Calculated properties

Crystal  Symmetry  Functional  Result
Cu1 Er3 In3 Pd2  P6̄2m  r2SCAN  clean-limit λL (r2SCAN, SOC-corrected where applicable) 57 nm; coherence length ξ of the defect-free superconductor from r2SCAN, with any correction for spin-orbit interaction 875 nm; product λ⟨ω²⟩ of EPC constant and mean square phonon frequency in r2SCAN, with any SOC correction 68 meV²; logarithmic moment ω_log of the Eliashberg spectral function at the r2SCAN level, after any spin-orbit correction 10.3 meV; superconducting thermodynamic critical field Bc at T = 0 K 5 mT
Al3 Pd2 Y1  P6/mmm  r2SCAN  clean-limit λL (r2SCAN, SOC-corrected where applicable) 43 nm; coherence length ξ of the defect-free superconductor from r2SCAN, with any correction for spin-orbit interaction 1732 nm; product λ⟨ω²⟩ of EPC constant and mean square phonon frequency in r2SCAN, with any SOC correction 176 meV²; logarithmic moment ω_log of the Eliashberg spectral function at the r2SCAN level, after any spin-orbit correction 17.0 meV